{"compound": "Rb2BiNbO6", "space_group": "Amm2", "method": "r2SCAN", "shear elastic modulus [GPa]": 75, "Young's modulus E [GPa]": 180}
{"compound": "Sc2MgN", "space_group": "R-3m", "method": "r2SCAN", "shear elastic modulus [GPa]": 32, "Young's modulus E [GPa]": 85}
{"compound": "Sc6Hf2C7", "space_group": "Fm-3m", "method": "r2SCAN", "shear elastic modulus [GPa]": 106, "Young's modulus E [GPa]": 259}
{"compound": "Ba2NF", "space_group": "R-3m", "method": "r2SCAN+rVV10", "shear elastic modulus [GPa]": 27, "Young's modulus E [GPa]": 69}
{"compound": "TbNi4B", "space_group": "P6/mmm", "method": "r2SCAN", "shear elastic modulus [GPa]": 84, "Young's modulus E [GPa]": 217}
{"compound": "Al3VO6", "space_group": "P2/c", "method": "r2SCAN+U", "shear elastic modulus [GPa]": 135, "Young's modulus E [GPa]": 343}
{"compound": "Ni3BeSi2", "space_group": "P-3m1", "method": "PBEsol", "shear elastic modulus [GPa]": 65, "Young's modulus E [GPa]": 176}
{"compound": "Sr3Bi2O", "space_group": "Cmcm", "method": "r2SCAN+rVV10", "shear elastic modulus [GPa]": 23, "Young's modulus E [GPa]": 59}
{"compound": "Sc5Ti4N7", "space_group": "C2/m", "method": "r2SCAN", "shear elastic modulus [GPa]": 141, "Young's modulus E [GPa]": 340}
{"compound": "Fe2Co", "space_group": "P-3m1", "method": "r2SCAN", "shear elastic modulus [GPa]": 114, "Young's modulus E [GPa]": 286}
{"compound": "TlMo3Te3", "space_group": "P6_3/m", "method": "r2SCAN+rVV10", "shear elastic modulus [GPa]": 25, "Young's modulus E [GPa]": 63}
{"compound": "Hf6Ta3Sn4C6", "space_group": "P-3m1", "method": "r2SCAN", "shear elastic modulus [GPa]": 96}